DFT results

hafnium zirconium nitride (HfZrN2) in R-3m, (0001) surface plane, top layer half a plane of Zr, then N | r²SCAN | E_surf 2.8 J/m^2
Ni-Pt compound NiPt3 in P63/mmc, (10-11) surface plane, top layer NiPt, then 2 Pt | r²SCAN | E_surf 1.8 J/m^2
La2Ni2Al in C2/c, (110) surface, ending in half a plane of La over Ni | r²SCAN | E_surf 1.0 J/m^2
potassium sodium aluminum antimonide (K6Na3AlSb4) in P63/mmc, (10-12) surface plane, top layer half a plane of K, then Sb | r²SCAN+rVV10 | E_surf 0.4 J/m^2
calcite-type AlBO3 in R-3c, (01-12) surface, ending in half a plane of BO over O | r²SCAN | E_surf 1.5 J/m^2
(20-1) Sc2GeTe4 surface in C2/m, top layer Te, then Sc | r²SCAN+rVV10 | E_surf 0.4 J/m^2
Sc-Ir-Zn compound Sc3IrZn2 in Cmmm, (010) surface plane, top layer Zn, then Sc | r²SCAN | E_surf 1.5 J/m^2
Ca2CoWO6 in P21/c, (10-1) surface, ending in O over O | r²SCAN+U | E_surf 1.2 J/m^2
Sc3ZnO in Pm-3m, (111) surface, ending in half a plane of O over Sc3Zn | r²SCAN | E_surf 1.6 J/m^2
W-Mo compound WMo in P4/nmm, (100) surface plane, top layer WMo, then WMo | r²SCAN | E_surf 3.3 J/m^2
hafnium ruthenium silicide (HfRuSi) in P-62m, (10-10) surface plane, top layer Hf, then Si | r²SCAN | E_surf 2.7 J/m^2
(110) lanthanum fluoride molybdate surface in C2/m, top layer F, then O | r²SCAN | E_surf 0.5 J/m^2
strontium iridium carbide (Sr3Ir2C) in C2/c, (111) surface plane, top layer Sr, then Sr | r²SCAN | E_surf 0.7 J/m^2
Ca-Au-Zn compound CaAu5Zn in I-4m2, (100) surface plane, top layer 2 Au, then CaAuZn | r²SCAN | E_surf 1.0 J/m^2
(110) Gd4GeO8 surface in Pnma, top layer Gd, then O, O, O, 2 O, Gd, GdO, Ge, GdO, O, O, GdO, Ge, GdO, Gd, 2 O, O, O, O, Gd, Gd, O, O, O, 2 O and Gd | r²SCAN | E_surf 1.4 J/m^2
(0001) triple perovskite barium nickel niobate surface, top layer half a plane of Ni, then BaO3 | r²SCAN+U | E_surf 1.1 J/m^2
(100) NaCl-type tin(II) sulfide surface, top layer SnS, then SnS | r²SCAN | E_surf 0.1 J/m^2
lithium strontium manganese nitride (Li3SrMnN3) in R-3, (10-14) surface plane, top layer Li (out of LiN), then N (out of LiN) and Li | r²SCAN | E_surf 1.0 J/m^2
potassium lithium lead oxide (KLi3PbO4) in P-1, (114) surface plane, top layer KLi3PbO4, then KLi3PbO4 | r²SCAN | E_surf 1.0 J/m^2
Ca3WO6 in R-3, (01-12) surface, ending in CaO2 over Ca | r²SCAN | E_surf 1.1 J/m^2
tantalum niobium carbide (TaNb5C4) in C2/m, (20-1) surface plane, top layer half a plane of Nb, then 2 C | r²SCAN | E_surf 3.2 J/m^2
YbRh2Si2 in I4/mmm, (001) surface, ending in half a plane of Yb over Si | r²SCAN | E_surf 1.6 J/m^2
Sr2CuAgAs2 in P-6m2, (11-24) surface, ending in Sr2CuAgAs2 over Sr2CuAgAs2 | r²SCAN | E_surf 0.8 J/m^2
Li-Pt-In compound Li2PtIn in F-43m, (100) surface plane, top layer half a plane of LiIn, then LiPt | r²SCAN | E_surf 1.1 J/m^2